- HfZr<sub>2</sub>N<sub>3</sub> (space group P-3m1, #164), F substituting for N (next to 3 Hf and 3 Zr), 1 of 12 replaced: PBE electronic density of states near the Fermi level (within about 0.4 eV) 0.332 states/eV per atom
- WMo<sub>2</sub> (space group P-3m1, #164), (10-10) slab, 11.5 Å thin film: PBE calculated E<sub>gap</sub> 0.00 eV
- RuCoSi<sub>2</sub>, (001) thin film, ~9 Å thick: r²SCAN+SOC electronic density of states near the Fermi level (within about 0.2 eV) 0.413 states/eV per atom
- Sc<sub>2</sub>GeSiO<sub>7</sub> (space group Cm, #8), N substituting for O (site 3 of 5), 14.3% N doping: mBJ net magnetic moment of the simulation cell (spin only) 1 μB, maximum local spin moment 0.616 μB
- hexagonal La2O3 (space group P-3m1): r2SCAN cell length a 3.931 Å, cell length c 6.120 Å, mass density 6.606 g/cm3, average nearest-neighbour interatomic distance 2.435 Å, shortest interatomic distance 2.363 Å; vs observed: a = 3.938, c = 6.142 Å (hexagonal), density = 6.51 g/cm³ (theoretical full density)
- GeSi<sub>2</sub>O<sub>6</sub> (space group C2, #5), neutral O vacancy (site 3 of 3), relative to the pure elements, supercell of 36 atoms: LDA (remark: doubtful: it includes the strain energy of another functional's geometry) E<sub>f</sub> 5.80 eV
- wurtzite InSb, (10-10) slab, 4.0 Å thin film: PBEsol average nearest-neighbour interatomic distance 2.804 Å, slab thickness between the outermost nuclei 2.235 Å, shortest interatomic distance 2.804 Å
- TiMo<sub>2</sub>NiGe<sub>8</sub> (space group Pm, #6): PBEsol electronic density of states near the Fermi level (within about 0.4 eV) 0.351 states/eV per atom
- 3R-MoS<sub>2</sub> (space group R3m, #160), 2D slab, 5-layer: PET-OMat-S+D3(BJ) (machine-learned potential) energy of cleavage 0.50 J/m^2
- Si<sub>2</sub>CGe (space group Cm, #8), neutral Si-on-C antisite defect (site 3 of 3), relative to the pure elements, supercell of 36 atoms: PBE+D3(BJ) (remark: doubtful: it includes the strain energy of another functional's geometry) E<sub>f</sub> 0.17 eV
- PtPdSe<sub>2</sub>S<sub>2</sub> (space group P2<sub>1</sub>/c, #14): HSE06@PBE calculated E<sub>gap</sub> 1.07 eV
- NaH (space group Fm-3m), (110) surface, 10.2 Å film: PBEsol electron affinity (EA) 1.30 eV